HSE06 hybrid DFT gives ordered CdTe0.5Se0.5 [R3m] a calculated electronic band gap of 1.06 eV.
HSE06 hybrid DFT predicts that Al3BN4 [Cm] has a calculated electronic band gap of 5.31 eV.
r2SCAN meta-GGA gives GaTa2Te2 [C2/m] a calculated electronic band gap of 0.00 eV.
PBE0 predicts that TcSi15N32 [R-3] has a calculated electronic band gap of 3.49 eV.
r2SCAN meta-GGA predicts that CoBO3 [R-3c] has a calculated electronic band gap of 1.22 eV.
r2SCAN+rVV10 predicts that Rb2AsP2 [Fmmm] has a calculated electronic band gap of 0.84 eV.
HSE06 hybrid DFT predicts that LiScTi2N4 [C2/m] has a calculated electronic band gap of 0.63 eV.
HSE06 hybrid DFT predicts that Na2Ca3Co8Ge8 [I4/mmm] has a calculated electronic band gap of 0.00 eV.
r2SCAN+U gives Pb2ZnNiO6 [R3] a calculated electronic band gap of 0.30 eV.
HSE06 hybrid DFT gives CuSc4Ta7O24 [P2] a calculated electronic band gap of 2.61 eV.
DD-r2SCANH with spin-orbit coupling predicts that Sr3LaH9 [Pmma] has a calculated electronic band gap of 2.35 eV.
HSE06 hybrid DFT predicts that lead orthogermanate [P42/mbc] has a calculated electronic band gap of 2.94 eV.
G0W0 with spin-orbit coupling predicts that Ca2Y2Se5 [P-3m1] has a calculated electronic band gap of 3.30 eV.
HSE06 with spin-orbit coupling gives Ba5Ge2N6 [C2/c] a calculated electronic band gap of 2.32 eV.
HSE06 hybrid DFT predicts that Ta5V16S40 [P2/m] has a calculated electronic band gap of 0.00 eV.
HSE06 hybrid DFT gives Zn3BeS4 [I-42m] a calculated electronic band gap of 4.06 eV.
HSE06 hybrid DFT predicts that BaCuInS3 [Pmn21] has a calculated electronic band gap of 1.87 eV.
r2SCAN meta-GGA gives Sc5Hg4B8 [P-3m1] a calculated electronic band gap of 0.00 eV.
HSE06 hybrid DFT predicts that Mg3Si2S6 [P-31c] has a calculated electronic band gap of 3.85 eV.
r2SCAN meta-GGA predicts that K3Si2C12 [P-3m1] has a calculated electronic band gap of 0.00 eV.
r2SCAN meta-GGA predicts that ThAl4C4 [P2/m] has a calculated electronic band gap of 0.35 eV.
HSE06 hybrid DFT predicts that SnBi4Po7 [P-3m1] (remark: without spin-orbit coupling) has a calculated electronic band gap of 0.08 eV.
HSE06 hybrid DFT gives CuNbMo2S6 [Pnma] a calculated electronic band gap of 0.99 eV.
HSE06 hybrid DFT predicts that KS6 [P1] has a calculated electronic band gap of 2.13 eV.